N2H4 adsorbed on amorphous Al2O3 with 7.2 F per nm² (coverage 0.90 per nm², intact) was studied in ωB97M-V//r2SCAN+rVV10 (remark: not checked against measurements; one small patch, and a learned potential made the glass; the surface is metastable, as it has a lower form), where its adsorbate binding energy Eb (more negative = stronger binding) equals -1.85 eV. Within optB88-vdW//r2SCAN+rVV10, the reaction [CH3S]* + HfCp(NMe2)3 → NMe2* + [CH3S]Hf(C5H5)(NMe2)2 (HfCp(NMe2)3 = (cyclopentadienyl)tris(dimethylamido)hafnium) at a full inhibitor layer of methanethiol (bound by MeSH → CH3S* + ½ H2; 6.3 per nm²), less one molecule per cell, on bare Ru(0001) (1.57 nm² cell) (remark: not checked against measurements) is found to have a final-state energy with products adsorbed, relative to reactants at infinite separation of 1.60 eV. S_Si-Cl_i in diamond cubic silicon (charge 0, spin 1/2, about Cs symmetry, nucleus: Si with 1 Cl at 2.09 Å and 3 Si at 2.32 to 2.34 Å, 4.77 Å from the atom with the most spin) was studied in DFT-HSE06 (remark: the isotropic part lacks core polarization), where its Fermi-contact hyperfine coupling a for silicon-29 equals -15.7 MHz and its anisotropic ²⁹Si hyperfine constant b (A∥ = a + 2b) equals -6.46 MHz. An In atom (neighbours O at 2.12, 2.12, 2.13 and 2.24 Å; nearest metal Zn at 3.02 Å; 2.12 Å from the defect) with the most spin in its sphere at an O vacancy (charge +1; the missing O was bonded to 4 In; nearest metals In at 2.1 Å, In at 2.3 Å, In at 2.4 Å, In at 2.4 Å and Zn at 3.3 Å) in a-In-Zn-O (cation ratio In:Zn = 1:1) was studied in LAK on r2SCAN geometries (remark: not checked against measurements; a learned potential made the glass; it may ionize in a larger cell; the isotropic part lacks core polarization; this form is never the stable one in HSE06), where its ¹¹⁵In isotropic hyperfine coupling constant equals 1781 MHz, its ¹¹⁵In HFCC (smallest-magnitude principal component) equals 1736 MHz, its principal ¹¹⁵In hyperfine coupling constant of intermediate magnitude equals 1741 MHz and its largest-magnitude principal value of the ¹¹⁵In hyperfine tensor equals 1866 MHz.